We ran PBEsol on r²SCAN geometries on Be_Ru in a-Ru₇₀Ta₃₀ (mean value over the sites sampled) (remark: not checked against measurements; a learned potential made the glass; sites were chosen for an easy hop of the host's atom) and found that its vacancy exchange barrier with a neighboring Ru vacancy is 0.37 eV.
We ran RPBE on r²SCAN geometries on V substituting for Ru in amorphous Ru₃₇Ta₃₇N₂₆ (mean value over the sites sampled) (remark: not checked against measurements; a learned potential made the glass; only 2 sites gave a value; sites were chosen for an easy hop of the host's atom) and found that its vacancy exchange barrier with a neighboring Ru vacancy is 1.06 eV.